Simulation summary

According to r2SCAN meta-GGA, a neutral Pt vacancy defect (site 4 of 5) in RuPt12Pd3 [P4/mmm] (supercell size: 32 atoms, reference: pure elements) has a formation energy of 1.02 eV.